{"formula": "6H-CdI2", "sg": "P-3m1", "case": "+3% biaxial strain in the (0001) plane, other dimensions held", "xc": "PET-OMAD-S+D3(BJ) (machine-learned potential)", "strain-induced change in total energy [meV atom⁻¹]": 10.52, "⟨σ∥⟩ (tension positive) [GPa]": 1.644}